DFT results

PBEsol predicts that Zr2Mo5CrN8 [P2/m] (+3.6% biaxial strain in the (001) plane) has a largest Zr–ligand distance in the first coordination shell of 2.296 Å and a strain perpendicular to the (001) plane of -1.798 %.
PBEsol predicts that ZrTiN2O [Cm, monoclinic] (+0.8% [100] uniaxial strain) has a largest Zr–ligand distance in the first coordination shell of 2.511 Å and an average strain perpendicular to the loading direction of -0.299 %.
PBEsol gives ordered Hf0.5Zr0.5O2 [P2_1/m, monoclinic] ((001) plane strained biaxially by -0.8%) a largest Zr–ligand distance in the first coordination shell of 2.087 Å and a strain perpendicular to the (001) plane of 0.638 %.
PBEsol gives zirconium sulfide (ZrS2) [Pca2_1, orthorhombic] (+1.5% [100] uniaxial strain) a largest Zr–ligand distance in the first coordination shell of 2.676 Å and an average strain perpendicular to the loading direction of -0.531 %.
r2SCAN predicts that hafnium zirconium titanium nitride (HfZrTi2N4) [Cmmm, orthorhombic] ((001) plane strained biaxially by +3%) has a largest Zr–ligand distance in the first coordination shell of 2.300 Å and a strain perpendicular to the (001) plane of -1.784 %.
PBEsol predicts that ordered Zr0.5Ti0.5Si [Pmn2_1, orthorhombic] (-3% [001] uniaxial strain) has a largest Zr–ligand distance in the first coordination shell of 2.894 Å and an average strain perpendicular to the loading direction of 0.739 %.
PBE gives ZrTi3O8 [C222] (+1.5% biaxial strain in the (010) plane) a largest Zr–ligand distance in the first coordination shell of 2.114 Å and a strain perpendicular to the (010) plane of -2.010 %.
LDA predicts that Hf3ZrO8 [Pmm2] (+0.5% uniaxial strain along [001]) has a largest Zr–ligand distance in the first coordination shell of 2.341 Å and an average strain perpendicular to the loading direction of -0.059 %.